Computed values

alpha-LiBi by r2SCAN meta-GGA => density of states within about 0.4 eV of the Fermi energy 0.329 states/eV per atom
Pt4Pd5Ge4 (P-1) by GGA-PBEsol => density of states within about 0.4 eV of the Fermi energy 0.344 states/eV per atom
Zr7As4 (P-1), Pb substituting for As (site 4 of 4), 1-in-16 replacement by r2SCAN meta-GGA => ΔE_sub 2.6 eV
PbSnSSe (P2/m), neutral Pb self-interstitial, supercell size: 32 atoms by HSE06 hybrid DFT => calculated max. energy gap near EF 0.252 eV, calculated highest occupied to lowest unoccupied eigenvalue gap 0.252 eV
CoNi2Zn (R-3m), (11-20) surface plane, film 5.0 angstroms in thickness by GGA-PBEsol => WF 4.6 eV
Ti3CuZn2CdSi2 (Amm2) by SG4 => formation enthalpy -0.4 eV atom⁻¹
TiSiSb (P4/nmm), (100) surface plane, film 9.0 angstroms in thickness by r2SCAN meta-GGA (remark: doubtful: the k-mesh, or the interpolation on it, may be too coarse) => density of states within about 0.2 eV of the Fermi energy 0.669 states/eV per atom
Ni3C (R-3c), Cl substituting for C, 12.5% Cl by r2SCAN+rVV10 => density of states within about 0.4 eV of the Fermi energy 0.586 states/eV per atom
CaAuMgZnGa (C2) by r2SCAN meta-GGA => vt (polycrystal) 1.840 km s⁻¹, Debye temperature ΘD from the average sound velocity 224.6 K
Ni7Si (Fm-3m), Al substituting for Si, 1-in-4 replacement by rVV10 (remark: doubtful: the average over energy may be far from the value at the Fermi level itself, and can even change the other way) => spin polarisation near the Fermi level -39.20 %
Ru2Si (Pnma), (010) surface, 6.0 Å film by r2SCAN meta-GGA => average nearest-neighbor distance ⟨dNN⟩ 2.413 Å, separation of the film's two opposite outermost atomic planes 4.035 Å, minimum atomic pair distance r_min 2.398 Å
LuGaB2O5N (P1), middle one of the dopant pairs by HSE06 hybrid DFT => calculated max. energy gap near EF 2.793 eV, calculated highest occupied to lowest unoccupied eigenvalue gap 2.723 eV, cell spin magnetic moment 2 μ_B, largest local spin magnetic moment μ_spin 0.512 μ_B, energy of the pair relative to the two isolated defects 0.031 eV
HfVW2O10 (Cm) by GGA-PBEsol => calculated band gap 0.0 eV
TiCu5Au4 (C2/m) by MACE-MPA-0 (machine-learned potential) => Voigt–Reuss–Hill shear modulus 37.73 GPa, isotropic Young's modulus in the Voigt–Reuss–Hill (VRH) scheme 103.5 GPa, highest Gamma-point phonon wavenumber of the calculated cell 217.4 cm⁻¹, enthalpy of mixing ΔH_mix from the C2/m end members TiAu9 and TiCu9 -29.10 meV atom⁻¹, ν_VRH 0.371, longitudinal wave speed cL in a polycrystal 3.785 km s⁻¹
NbIr2Cu (I4/mmm), (100) surface plane, film 5.9 angstroms in thickness by vdW-DF3-opt1 => density of states within about 0.2 eV of the Fermi energy 0.966 states/eV per atom
Ti3Ru (Immm), (010) surface, 4.4 Å film by DFT-LDA => density of states within about 0.2 eV of the Fermi energy 1.466 states/eV per atom
CdTiTeO6 (P312) by r2SCAN+D3(BJ)-ATM => me* 0.52 mₑ
La3Si2C2 (I4/mmm), (100) surface plane, film 3.8 angstroms in thickness by GGA-PBEsol => density of states within about 0.2 eV of the Fermi energy 0.809 states/eV per atom
InGeTe3 (R-3), 2D sheet, layer number N = 1 by TM => calculated minimum direct band gap 1.214 eV
Ca3ZnAl3Ge2 (P-62m), (10-10) surface plane, film 6.0 angstroms in thickness by r2SCAN meta-GGA => average nearest-neighbor distance ⟨dNN⟩ 2.806 Å, separation of the film's two opposite outermost atomic planes 5.316 Å, minimum atomic pair distance r_min 2.688 Å
Ca2MgPAs (Cmc21) by HISS => calculated minimum direct band gap 2.592 eV
Rb3As2 (C2/c), (110) surface, 18.9 Å film by r2SCAN meta-GGA => WF 1.9 eV
Mn2Pt6Ni (Fmmm), (010) surface plane, film 11.3 angstroms in thickness by GGA-PBEsol (remark: not the ground state) => net spin moment 0.9 μB per atom
AgZnInSe3 (Cm), Hg substituting for In, 1-in-6 replacement by r2SCAN meta-GGA => lattice parameter a 13.96 Å, unit-cell parameter b 4.114 Å, lattice constant c 6.056 Å, average bond length at the dopant site (4 nearest neighbors) 2.663 Å, relative variation of the volume per atom -0.185 %
Ag2InAlTe4 (I-4), Pb substituting for Ag (site 1 of 2), 1-in-10 replacement by rev-vdW-DF2 => calculated max. energy gap near EF 0.734 eV, calculated highest occupied to lowest unoccupied eigenvalue gap 0.000 eV
CrIr2Zn (P4/mmm) by DFT-LDA => density of states within about 0.2 eV of the Fermi energy 0.669 states/eV per atom, average vF 4.955 10⁵ m/s
LiNaPb2Br5Cl (P1) by rev-vdW-DF2 (remark: doubtful: it includes the strain energy of another functional's geometry) => enthalpy of mixing ΔH_mix from the R3 end members LiNaPb2Cl6 and LiNaPb2Br6 0.914 meV atom⁻¹
YLuSc2InN5 (C2) by OFR2 (remark: doubtful: it includes the strain energy of another functional's geometry) => formation enthalpy -1.6 eV atom⁻¹
MnGaAl (Amm2), Zn substituting for Al (site 1 of 2), 1-in-12 replacement by HSE06 hybrid DFT => density of states within about 0.4 eV of the Fermi energy 0.296 states/eV per atom, spin polarisation near the Fermi level -13.32 %, cell spin magnetic moment 32.19 μ_B, largest local spin magnetic moment μ_spin 3.213 μ_B
LuBiO3 (Pnma) by r2SCAN+D3(BJ) => formation enthalpy -2.6 eV atom⁻¹
NbCoGe (F-43m) by MACE-MPA-0 (machine-learned potential) => longitudinal wave speed cL in a polycrystal 6.164 km s⁻¹, vt (polycrystal) 3.167 km s⁻¹, Debye temperature ΘD from the average sound velocity 421.2 K
nickel digermanide (Fm-3m), neutral antisite Ge on the Ni sublattice, supercell size: 24 atoms by LAK => density of states within about 0.4 eV of the Fermi energy 0.337 states/eV per atom